{"compound": "Sr4AlTaO8", "space_group": "Cmmm, No. 65", "method": "DFT (r2SCAN)", "shear modulus [GPa]": 80.4, "Young's modulus (Y) [GPa]": 202, "Poisson's ratio": 0.26, "D_calc [g cm⁻³]": 6.02, "hydrostatic bulk modulus [GPa]": 138, "elastic anisotropy (universal index)": 0.05}